Within PBEsol on HSE06 geometries, a Si dangling bond (backed by three O) with added NH2 (charge 0; 2.7 Å into the amorphous SiO2 from the interface; nearest its centre are N at 0.3 Å, H at 1.1 Å and H at 1.1 Å) in a stack of SiO2 on (001) silicon (remark: atoms' shifts narrowly missed their lab check; one small model of the interface) is found to have an initial-state Si 2p binding-energy shift caused by the defect (one atom 4.2 Å from the defect's centre) of -0.12 eV, an initial-state O 1s binding-energy shift caused by the defect (one atom 4.2 Å from the defect's centre) of 0.10 eV, an initial-state Si 2p binding-energy shift caused by the defect (mean over 2 atoms 4.3 Å from the defect's centre) of 0.03 eV and an initial-state O 1s binding-energy shift caused by the defect (one atom 4.8 Å from the defect's centre) of 0.01 eV. Within PBEsol on HSE06 geometries, a Si dangling bond (backed by three Si) (charge +1; 1.0 Å into the Si from the interface; nearest its centre are Si at 0.0 Å, Si at 2.3 Å and Si at 2.3 Å) in a stack of HfSiO4 on (001) silicon (remark: atoms' shifts narrowly missed their lab check; one small model of the interface) is found to have an initial-state Si 2p binding-energy shift caused by the defect (one atom 0.0 Å from the defect's centre) of 1.39 eV, an initial-state Si 2p binding-energy shift caused by the defect (one atom 2.3 Å from the defect's centre, the lower in value of 2 sorts there) of 0.50 eV, an initial-state Si 2p binding-energy shift caused by the defect (one atom 2.3 Å from the defect's centre, the higher in value of 2 sorts there) of 0.56 eV, an initial-state Si 2p binding-energy shift caused by the defect (one atom 2.4 Å from the defect's centre) of 0.42 eV, an initial-state Si 2p binding-energy shift caused by the defect (mean over 2 atoms 3.1 Å from the defect's centre) of 0.47 eV and an initial-state O 1s binding-energy shift caused by the defect (one atom 3.2 Å from the defect's centre) of 0.28 eV. Within PBEsol on HSE06 geometries, a Si dangling bond (backed by two Si and one Ge) (charge -1; 0.6 Å into the Si0.75Ge0.25 from the interface; nearest its centre are Si at 0.0 Å, Si at 2.3 Å and Si at 2.3 Å) in a stack of Si0.75Ge0.25(110)/SiO2 heterostructure with the Si0.75Ge0.25 epitaxially strained to Si (remark: atoms' shifts narrowly missed their lab check; one small model of the interface) is found to have an initial-state Si 2p binding-energy shift caused by the defect (one atom 3.5 Å from the defect's centre) of -0.43 eV, an initial-state O 1s binding-energy shift caused by the defect (one atom 3.5 Å from the defect's centre) of -0.34 eV, an initial-state O 1s binding-energy shift caused by the defect (mean over 2 atoms 3.6 Å from the defect's centre) of -0.40 eV, an initial-state Si 2p binding-energy shift caused by the defect (one atom 3.7 Å from the defect's centre) of -0.33 eV, an initial-state Si 2p binding-energy shift caused by the defect (mean over 2 atoms 3.8 Å from the defect's centre) of -0.32 eV and an initial-state Si 2p binding-energy shift caused by the defect (one atom 3.9 Å from the defect's centre) of -0.35 eV. A Si vacancy (charge -2; spin moment 2 μB; 3.9 Å into the 4H-SiC from the interface at the C face (000-1) of 4H-SiC; nearest its centre are C at 2.0 Å, C at 2.1 Å and C at 2.1 Å) in a stack of SiO2/4H-SiC stack with (0001) and (000-1) interfaces (model 4) was studied in PBEsol on HSE06 geometries (remark: atoms' shifts narrowly missed their lab check; one small model of the interface), where its initial-state Si 2p binding-energy shift caused by the defect (one atom 3.1 Å from the defect's centre, the 4th highest in value of 4 sorts there) equals -1.17 eV, its initial-state Si 2p binding-energy shift caused by the defect (one atom 3.1 Å from the defect's centre, the 3rd highest in value of 4 sorts there) equals -1.09 eV, its initial-state Si 2p binding-energy shift caused by the defect (mean over 2 atoms 3.1 Å from the defect's centre, the 2nd highest in value of 4 sorts there) equals -0.97 eV, its initial-state Si 2p binding-energy shift caused by the defect (mean over 3 atoms 3.1 Å from the defect's centre, the highest in value of 4 sorts there) equals -0.90 eV and its initial-state C 1s binding-energy shift caused by the defect (one atom 3.3 Å from the defect's centre) equals -0.89 eV.